crystal	symmetry	theory	remark	formation energy from the elements [eV/atom]
Co2NiSi2	R3m, No. 160	PET-OMat-S (machine-learned potential)	-	-0.42
Hf2Rh2Zn	P4/mbm	PBEsol	-	-0.62
Pb2ZnS3	I4/mmm	HSE06	doubtful: it includes the strain energy of another functional's geometry	-0.55
MoZrNbN2	R3m, No. 160	BEEF-vdW	doubtful: it includes the strain energy of another functional's geometry	-0.90